- (001)Si/SiO2 structure (model no. 3), Si atom (bonded to 1 H at 1.48 Å, 1 O at 1.75 Å and 2 Si at 2.29 to 2.33 Å; bonded to the added H; 1.8 Å into the Si from the interface) at a regular Si-Si bond with added H (charge +1; 1.1 Å into the Si from the interface) in a stack: PBEsol ΔSCF on HSE06 geometries (remark: atoms' shifts narrowly missed their lab check; one small model of the interface; the named bond stays whole, and another breaks; the frozen core made Si's shifts 12% too large in test molecules) Si 2p binding energy shift with respect to the average in the interior of defect-free silicon 1.14 eV, initial-state contribution to the Si 2p core-level shift relative to the mean line position inside the defect-free Si 0.73 eV, final-state relaxation part of the Si 2p chemical shift vs. the average line inside defect-free silicon 0.41 eV